With MS2, we obtain for calcium tin sulfide (Ca2SnS3) (P-3m1) (remark: doubtful: it includes the strain energy of another functional's geometry) a formation energy of -1.67 eV/atom.
With PBEsol, we obtain for Zn3Mg2STe4 (R3m) (+1.5% biaxial strain parallel to (11-20)) a lowest optical phonon at the zone centre (negative if imaginary) of 28.90 cm⁻¹.
Calculations on Ba2Pt2Zn (Immm) with TM yield a density of states within about 0.2 eV of the Fermi level of 0.615 states/eV per atom.
With PBEsol, we obtain for AlGe2Sb (I-42d) (keeping the GaGe2Sb lattice) (remark: without LO-TO splitting) a highest zone-center phonon of 369 cm-1.
Calculations on HfTiTe4 (I-4m2) with PBEsol yield a density of states within about 0.4 eV of the Fermi level of 0.615 states/eV per atom, a shear modulus (Hill average) of 26.70 GPa, a Young's modulus (Hill average) of 64.70 GPa, a highest zone-centre vibration of the computed cell of 205.9 cm⁻¹, a Poisson's ratio (Hill average) of 0.212 and a longitudinal speed of sound in a polycrystal of 3.162 km/s.
Calculations on ZnMnHg2S2Se2 (Cm) with PBEsol (remark: not the ground state) yield a magnetic moment of 0.62 μB/atom.
With PBEsol, we obtain for the Ru-Rh-Al compound Ru3Rh2Al5 (P2/m) (keeping the Ru3Ni2Al5 lattice) a density of states within about 0.2 eV of the Fermi level of 0.577 states/eV per atom.
Calculations on MgB2C2 (Pnnm) (+5.4% [010]/[001] shear strain) with TASK yield a computed smallest direct gap of 2.400 eV.
With PBEsol, we obtain for Na2PtO2 (P-3m1) (on the lattice of Na2NiO2) (remark: without LO-TO splitting) a highest zone-center phonon of 461 cm-1.
Calculations on fluorite-type PtGa2 (Fm-3m) (-1% uniaxial strain along [001]) with TPSS yield a density of states within about 0.2 eV of the Fermi level of 0.385 states/eV per atom, a mean Fermi velocity of 10.48 10⁵ m/s, an energy relative to the unstrained cell of 0.226 meV/atom and a uniaxial stress, positive in tension of -0.403 GPa.
With HSE06, we obtain for Al4N3P (Pm) a computed band gap of 1.51 eV.
With HISS, we obtain for the Hf-Zr-Ga compound Hf2ZrGa3 (Cmmm) (+1.5% biaxial strain parallel to (001)) a density of states within about 0.2 eV of the Fermi level of 0.510 states/eV per atom, an energy relative to the unstrained cell of 5.609 meV/atom and a mean in-plane stress, positive in tension of 3.018 GPa.
Calculations on As4SO3 (P1) with r²SCAN+D3(BJ) yield an electron effective mass of 0.55 m_e.
With GW (G₀W₀@HSE06), we obtain for rubidium titanium bromide (Rb2TiBr6) (I4/m) a computed smallest direct gap of 3.834 eV.
Experimentally, unstrained PdMn (CuAuI type, P4/mmm) has an ordered moment of 4.4 μB (for Mn, 298 K, neutron diffraction). With r²SCAN+SOC, we obtain for CuAu-I-type PdMn (uniaxial strain ∥ [001]: +1%) a density of states within about 0.4 eV of the Fermi level of 0.330 states/eV per atom, a largest spin moment on one atom of 4.133 μB and a largest orbital moment on one atom, in size of 0.005 μB.
With r2SCAN, we obtain for WRu3 (P63/mmc) a resistivity from phonons at 300 K (in the basal plane) of 37.23 μΩ cm, a resistivity from phonons at 300 K (along c) of 19.46 μΩ cm, an electron-phonon coupling constant λ of 0.888 and an electrons' mean free path at 300 K of 3.332 nm.